DFT results

Within PBEsol ΔSCF on r2SCAN+rVV10 geometries, a Hf atom (in C11H24HfN3; bonded to 3 N and 5 C, and to O of the surface) of reacted HfCp(NMe2)3 (turned into C11H24HfN3 (with H from the slab, on Hf and O)) on (001)-oriented monoclinic HfO2 after surface hydroxylation (7.6 × 10¹⁴ OH/cm² in bridging sites) (surface coverage 0.95 nm⁻²) (remark: its lab check passed, but had no case like this; its calibration, in a metal, may not carry over; other products may be lower; less sure for a transition metal in a compound) is found to have a core-level Hf 4f7/2 binding energy (from the vacuum level of the adsorbate-free surface, calibrated to one measured line) of 21.42 eV.